DFT results

IrO$_2$_ads on iridium (100) / optB88-vdW//rev-vdW-DF2 (remark: the same calculation in rev-vdW-DF2 missed its lab check) / adsorption energy, with more negative values meaning stronger binding: -4.91 eV / ΔE$_f$ (vs. Ir(s), H$_2$O(g), H$_2$(g)): 1.11 eV
Zn(C$_2$H$_5$)$_2$ adsorbed on Cl-precovered Ru(0001) with 5.9 Cl atoms per nm², surface cell area 1.02 nm² / r2SCAN+rVV10//rev-vdW-DF2 (remark: the same calculation in rev-vdW-DF2 missed its lab check on clean surfaces; an adsorbed state may be short-lived; only a state on top of the layer, and a chemisorbed one may have been missed) / adsorption energy, with more negative values meaning stronger binding: -0.61 eV
CO$_2$ on the fluorinated (111) surface of bixbyite In$_2$O$_3$ carrying 3.4 bridging F atoms per nm², molecularly adsorbed at 0.56 per nm² / RPBE-D3//r2SCAN+rVV10 (remark: not checked against measurements; a bond of the surface opens) / E$_{ad}$ (negative values indicate attraction to the surface): 0.22 eV